DFT-LDA gives a (100)-oriented surface of BaIr$_{2}$BAs (I4mm, no. 107) (11.9 Å thick layer) (remark: doubtful: it includes the strain energy of another functional's geometry) a γ$_{surf}$ of 1.47 J/m².

r2SCAN+D3(BJ)-ATM+SOC gives a (010)-oriented surface of Ag$_{2}$TeS$_{3}$ (Cc, no. 9) (17.0 Å thick layer) (remark: doubtful: it includes the strain energy of another functional's geometry) a γ$_{surf}$ of 0.41 J/m².

r2SCAN+SOC gives a (11$\bar{2}$0)-oriented surface of TiPd$_{4}$Al$_{3}$ (R$\bar{3}$m, no. 166) (10.9 Å thick layer) (remark: doubtful: it includes the strain energy of another functional's geometry) a γ$_{surf}$ of 1.43 J/m².

GAM predicts that a (110)-oriented surface of NbRu$_{2}$RhAl$_{2}$ (P4mm, no. 99) (8.6 Å thick layer) (remark: doubtful: it includes the strain energy of another functional's geometry) has a γ$_{surf}$ of 2.48 J/m².

HSEsol gives a (110)-oriented surface of MgScCu$_{2}$ (Fm$\bar{3}$m, no. 225) (4.5 Å thick layer) (remark: doubtful: it includes the strain energy of another functional's geometry) a γ$_{surf}$ of 1.33 J/m².

GGA-PBEsol gives the (11-20) surface of HgBiAs (R3m) (4.0 Å film) a γ$_{surf}$ of 0.36 J/m².

vdW-DF-cx predicts that a (100)-oriented surface of CaPtCuGa$_{2}$ (I$\bar{4}$m2, no. 119) (4.1 Å thick layer) (remark: doubtful: it includes the strain energy of another functional's geometry) has a γ$_{surf}$ of 1.22 J/m².

MACE-MPA-0 (machine-learned potential) predicts that a (110)-oriented surface of indium niobate (C2/m, no. 12) (11.1 Å thick layer) has a γ$_{surf}$ of 0.58 J/m².

r2SCAN+rVV10 gives a (100)-oriented surface of marcasite-type nickel diarsenide (11.8 Å thick layer) (remark: doubtful: it includes the strain energy of another functional's geometry) a γ$_{surf}$ of 1.56 J/m².

GGA-PBEsol gives a (100)-oriented surface of CaCoSi (P4/nmm, no. 129) (13.5 Å thick layer) a γ$_{surf}$ of 1.41 J/m².

r2SCAN+D3(BJ)-ATM+SOC predicts that a (100)-oriented surface of InGa$_{2}$P$_{3}$ (C2, no. 5) (11.8 Å thick layer) (remark: doubtful: it includes the strain energy of another functional's geometry) has a γ$_{surf}$ of 0.93 J/m².

SevenNet-l3i5 (machine-learned potential) predicts that a (001)-oriented surface of Pt$_{4}$AuSn (P2$_{1}$/m, no. 11) (20.8 Å thick layer) has a γ$_{surf}$ of 0.81 J/m².

TM predicts that a (010)-oriented surface of Pb$_{4}$SnS$_{2}$Se$_{3}$ (Cm, no. 8) (6.4 Å thick layer) (remark: doubtful: it includes the strain energy of another functional's geometry) has a γ$_{surf}$ of 0.51 J/m².

GGA-PBEsol gives a (100)-oriented surface of Ca$_{6}$ZnAl (I4/mmm, no. 139) (13.2 Å thick layer) a γ$_{surf}$ of 0.61 J/m².

optPBE-vdW gives a (110)-oriented surface of V$_{5}$Sb$_{4}$ (I4/m, no. 87) (20.7 Å thick layer) (remark: doubtful: it includes the strain energy of another functional's geometry) a γ$_{surf}$ of 0.63 J/m².

EAM (force field) predicts that a (001)-oriented surface of CoNi$_{5}$ (P2/m, no. 10) (6.0 Å thick layer) has a γ$_{surf}$ of 2.22 J/m².

r2SCAN meta-GGA predicts that a (100)-oriented surface of SrAuZn$_{2}$Sn (I4mm, no. 107) (8.9 Å thick layer) has a γ$_{surf}$ of 0.85 J/m².

GGA-PBEsol gives a (11$\bar{2}$0)-oriented surface of CsKZn$_{2}$As$_{2}$ (P$\bar{3}$m1, no. 164) (6.3 Å thick layer) a γ$_{surf}$ of 0.45 J/m².

HISS+SOC predicts that a (001)-oriented surface of La$_{2}$CrO$_{6}$ (C2/c, no. 15) (12.0 Å thick layer) (remark: doubtful: it includes the strain energy of another functional's geometry) has a γ$_{surf}$ of 0.70 J/m².

HSE06 hybrid DFT gives the (10-10) surface of CdZn2Se3 (P31m) (18.4 Å film) a γ$_{surf}$ of 0.28 J/m².

SCAN+rVV10 gives the (110) surface of VRhNiZn (P4mm) (7.7 Å film) (remark: doubtful: it includes the strain energy of another functional's geometry) a γ$_{surf}$ of 2.43 J/m².

HSEsol predicts that a (100)-oriented surface of CrRu$_{2}$ (C2/m, no. 12) (18.5 Å thick layer) (remark: doubtful: it includes the strain energy of another functional's geometry) has a γ$_{surf}$ of 3.20 J/m².

PET-MAD-S 1.6 (machine-learned potential) predicts that the (0001) surface of ScIr2Ga4 (R-3m) (6.9 Å film) has a γ$_{surf}$ of 1.53 J/m².

HISS predicts that a (110)-oriented surface of K$_{2}$Pd$_{3}$Se$_{4}$ (Fmmm, no. 69) (10.9 Å thick layer) (remark: doubtful: it includes the strain energy of another functional's geometry) has a γ$_{surf}$ of 0.89 J/m².